DFT results

Compound & Case & Theory & Remark & Ru 3d5/2 BE (vs. E$_{F}$, one-point calibration to experiment) [eV] & ΔBE(Ru 3d5/2) vs. the substrate peak [eV] \\
\hline
bare Ru(0001) & surface Ru atom (bonded to 9 Ru, and to W of the adsorbate; level with the adsorbate-free surface's top heavy atom; one of 2 alike) beside the adsorbed product of the step WCl4* → WCl3* + Cl* (earlier: WCl5 dissociates at its bond to Cl), coverage 0.99 per nm² & RPBE ΔSCF on r2SCAN+rVV10 geometries & its lab check passed, but had no case like this; the product may have lower forms & 279.74 & -0.26 \\